Within r2SCAN, LaCo2Zn2 (space group I4/mmm) (using the LaPt2Zn2 cell parameters) is found to have a magnetization M of 0.5 Bohr magnetons per atom.
Within r2SCAN+D4, Ba3CaS4 (space group Pmma) (remark: doubtful: it includes the strain energy of another functional's geometry) is found to have a formation enthalpy of -2.4 eV/atom.